Computed values

Within PBEsol, monoclinic yttrium gallium aluminum nitride (YGa2AlN4) (space group Pm, no. 6) (remark: doubtful: it includes the strain energy of another functional's geometry) is found to have a formation energy of -0.91 eV per atom.

Within PBE, rhombohedral intermetallic CoCu2Al (space group R-3m, no. 166) is found to have a formation energy of 0.05 eV per atom.